Calculated properties

Formula, Space group, Theory, Remark, Formation enthalpy [eV atom⁻¹]
CuSnO3, R-3, PBEsol, not the ground state; doubtful: it includes the strain energy of another functional's geometry, -1.17
CsKCa2As2, Pmmm, LDA, -, -0.68
HfNb5CN5, P3m1, MACE-MPA-0 (machine-learned potential), -, -1.03
rhombohedral AlTiO3, R3c, PBE, doubtful: it includes the strain energy of another functional's geometry, -2.97
WVS4, P-6m2, LDA, doubtful: it includes the strain energy of another functional's geometry, -1.14
trigonal Pb4Sn2C3Ge3, P3m1, PBEsol, doubtful: it includes the strain energy of another functional's geometry, 0.81
trigonal Ta5TiHf4Si6, P3, PET-OMAD-S (machine-learned potential), -, -0.71
hexagonal ZrLa2Ba, P-6m2, PET-OMat-S (machine-learned potential), -, 0.25
rhombohedral Mn3PdCo3, R3, PET-OMat-S (machine-learned potential), -, 0.09
rhombohedral Ga3Al4N5As2, R3m, PW91, -, -0.90
CaCdSSe, Pmm2, revPBE, -, -1.25
CoPdSi4, R-3m, PBEsol, -, -0.42
wurtzite SiGe, P63mc, SCAN, -, 0.04
tetragonal Sn2PbBaO6, P4/mmm, r2SCAN, -, -2.00
tetragonal Cs5Cl4I, P4/mmm, PBE, -, -1.84
orthorhombic Zr3HfSi4, Pmmn, optB88-vdW, doubtful: it includes the strain energy of another functional's geometry, -0.49